Within HSE06, orthorhombic RuPd<sub>2</sub>Ni<sub>3</sub>GeSi<sub>2</sub> (Amm2) (remark: doubtful: it includes the strain energy of another functional's geometry) is found to have a formation energy per atom of -0.58 eV/atom.

Within r2SCAN, tetragonal Ti<sub>4</sub>AuIn<sub>3</sub>(110) surface (P4/mmm) (8.3 Å film) is found to have a theoretical E<sub>g</sub> of 0.00 eV.

Within PBEsol, the Cr<sub>Ti</sub> defect (site 1 of 2) in tetragonal HfTi<sub>2</sub>NbN<sub>4</sub> (P4mm) (1 in 8) is found to have a ΔE<sub>sub</sub> of 3.09 eV.

orthorhombic PdNi<sub>2</sub>(100) surface (Immm) (5.2 Å film) was studied in PBEsol, where its workfunction equals 4.70 eV.